Calculated properties

When Pt5Ni3 (Cmm2) (+1% biaxial strain in the (100) plane) is calculated with PBE, the lattice constant a is 5.407 Å, the lattice constant b is 7.696 Å, the lattice constant c is 5.480 Å, the density is 16.77 g/cm³, the mean distance to the nearest neighbour is 2.647 Å and the shortest distance from Ni to its first shell of neighbours is 2.601 Å. When tungsten vanadium oxide (WVO<sub>4</sub>) (Cmmm) (-2% (001) biaxial strain) is calculated with LDA, the lattice constant a is 6.451 Å, the lattice constant b is 6.586 Å, the lattice constant c is 2.757 Å, the density is 8.471 g/cm³, the mean distance to the nearest neighbour is 1.890 Å and the shortest distance from V to its first shell of neighbours is 1.873 Å. We ran PBE on LaYTa2O8 (P2) and found that its lattice constant a is 5.242 Å, its lattice constant b is 5.671 Å, its lattice constant c is 5.427 Å, its density is 7.437 g/cm³, its mean distance to the nearest neighbour is 2.005 Å and its β of the conventional cell is 96.59 °. When HfPtSe<sub>3</sub>Te (P3m1) (-2% (0001) biaxial strain) is calculated with PBE+D3(BJ), the lattice constant a is 3.716 Å, the lattice constant c is 11.60 Å, the density is 8.839 g/cm³, the mean distance to the nearest neighbour is 2.617 Å, the shortest distance from Te to its first shell of neighbours is 2.620 Å and the longest distance from Te to its first shell of neighbours is 2.620 Å.